Simulation summary

PBEsol (partly with r2SCAN force constants) + T-matrix and Boltzmann transport run on indium gallium zinc oxide (ZnInGaO₄) [R3m, no. 160], substitutional erbium impurity at the gallium site (ErGa), 1 × 10²⁰ neutral defects per cm³, ordered configuration, averaged over crystal directions (remark: the same calculation in r2SCAN missed its lab check; the real, disordered material conducts heat much less well) finished: lattice thermal conductivity κL at 300 K in the mass-only approximation for defect scattering = 20.8 W m-1 K-1, κL (300 K, defect IFC perturbation only) = 21.7 W m-1 K-1
rev-vdW-DF2//r2SCAN+rVV10 run on bare TiN(100), reaction [C5H7O2]* + Mo(PhEt)2 → [C5H7O2]Mo(PhEt)* + PhEt (Mo(PhEt)2 = bis(ethylbenzene)molybdenum) at a full inhibitor layer of acetylacetone (enol) (bound by Hacac → C5H7O2* + ½ H2; 3.4 per nm²), less one molecule per cell,, 1.78 nm² cell (remark: not checked against measurements; from a constrained structure, not a true saddle) finished: transition-state energy referenced to the reactants at infinite separation = 2.55 eV